{"compound": "ordered Al1.5Ga0.5S3", "space_group": "R3", "method": "DFT (PBE)", "lowest zone-center optical phonon frequency (negative if imaginary) [1/cm]": 108.6, "direction-averaged optical dielectric constant": 8.027, "static refractive index n(0) averaged over directions": 2.833, "refractive index difference ne − no": 0.041}
{"compound": "BiS2", "space_group": "C2/m", "system": "+1% biaxial strain in the (001) plane", "method": "PBE+D3", "total energy per atom referenced to zero strain [meV per atom]": 1.694, "average in-plane normal stress (+ tensile, − compressive) [GPa]": 1.102}